First-principles data

Task: estimate the PET-MAD, harmonic, on a structure that the potential relaxed and DFT didn't result for Nb2SnO5 (No. 7).
Answer: lowest optical phonon at Γ (negative if imaginary) by a learned potential -27 cm⁻¹, highest phonon at Γ without the LO shift by a learned potential 880 cm⁻¹, lowest phonon among the waves that double the cell (negative if imaginary) by a learned potential -27 cm⁻¹, most imaginary phonon (negative, or 0 if there is none) by a learned potential -27 cm⁻¹ and top of the phonon spectrum by a learned potential 901 cm⁻¹

Task: estimate the PET-MAD, harmonic, on a structure that the potential relaxed and DFT didn't result for HfTi2N4 (Cmcm).
Answer: lowest optical phonon at Γ (negative if imaginary) by a learned potential 65 cm⁻¹, highest phonon at Γ without the LO shift by a learned potential 712 cm⁻¹, lowest phonon among the waves that double the cell (negative if imaginary) by a learned potential 59 cm⁻¹, most imaginary phonon (negative, or 0 if there is none) by a learned potential 0 cm⁻¹, top of the phonon spectrum by a learned potential 735 cm⁻¹ and mean phonon frequency by a learned potential 394 cm⁻¹

Q: What does PET-MAD, harmonic, on a structure that the potential relaxed and DFT didn't give for Bi3GaAg3Sc (No. 156)?
A: The lowest optical phonon at Γ (negative if imaginary) by a learned potential is -8 cm⁻¹, the highest phonon at Γ without the LO shift by a learned potential is 247 cm⁻¹, the lowest phonon among the waves that double the cell (negative if imaginary) by a learned potential is -30 cm⁻¹, the most imaginary phonon (negative, or 0 if there is none) by a learned potential is -30 cm⁻¹ and the top of the phonon spectrum by a learned potential is 247 cm⁻¹.

Q: What does PET-MAD, harmonic, on a structure that the potential relaxed and DFT didn't give for Mg3LaN3 (No. 194)?
A: The lowest optical phonon at Γ (negative if imaginary) by a learned potential is 59 cm⁻¹, the highest phonon at Γ without the LO shift by a learned potential is 681 cm⁻¹, the lowest phonon among the waves that double the cell (negative if imaginary) by a learned potential is 39 cm⁻¹, the most imaginary phonon (negative, or 0 if there is none) by a learned potential is 0 cm⁻¹, the top of the phonon spectrum by a learned potential is 681 cm⁻¹ and the mean phonon frequency by a learned potential is 319 cm⁻¹.

Q: What does PET-MAD, harmonic, on a structure that the potential relaxed and DFT didn't give for Ta7Si (No. 12)?
A: The lowest optical phonon at Γ (negative if imaginary) by a learned potential is 16 cm⁻¹, the highest phonon at Γ without the LO shift by a learned potential is 393 cm⁻¹, the lowest phonon among the waves that double the cell (negative if imaginary) by a learned potential is 7 cm⁻¹, the most imaginary phonon (negative, or 0 if there is none) by a learned potential is 0 cm⁻¹, the top of the phonon spectrum by a learned potential is 393 cm⁻¹ and the mean phonon frequency by a learned potential is 148 cm⁻¹.

Task: estimate the PET-MAD, harmonic, on a structure that the potential relaxed and DFT didn't result for MoCu4O5 (No. 90).
Answer: lowest optical phonon at Γ (negative if imaginary) by a learned potential 55 cm⁻¹, highest phonon at Γ without the LO shift by a learned potential 819 cm⁻¹, lowest phonon among the waves that double the cell (negative if imaginary) by a learned potential 40 cm⁻¹, most imaginary phonon (negative, or 0 if there is none) by a learned potential 0 cm⁻¹, top of the phonon spectrum by a learned potential 972 cm⁻¹ and mean phonon frequency by a learned potential 320 cm⁻¹

Q: What does PET-OMat, harmonic, on a structure that the potential relaxed and DFT didn't give for AuPt2Pd (No. 51)?
A: The lowest optical phonon at Γ (negative if imaginary) by a learned potential is 8 cm⁻¹, the highest phonon at Γ without the LO shift by a learned potential is 181 cm⁻¹, the lowest phonon among the waves that double the cell (negative if imaginary) by a learned potential is 3 cm⁻¹, the most imaginary phonon (negative, or 0 if there is none) by a learned potential is 0 cm⁻¹, the top of the phonon spectrum by a learned potential is 188 cm⁻¹ and the mean phonon frequency by a learned potential is 111 cm⁻¹.

Q: What does PET-MAD, harmonic, on a structure that the potential relaxed and DFT didn't give for CoCu2Se3 (No. 194)?
A: The lowest optical phonon at Γ (negative if imaginary) by a learned potential is 34 cm⁻¹, the highest phonon at Γ without the LO shift by a learned potential is 290 cm⁻¹, the lowest phonon among the waves that double the cell (negative if imaginary) by a learned potential is 19 cm⁻¹, the most imaginary phonon (negative, or 0 if there is none) by a learned potential is 0 cm⁻¹, the top of the phonon spectrum by a learned potential is 290 cm⁻¹ and the mean phonon frequency by a learned potential is 170 cm⁻¹.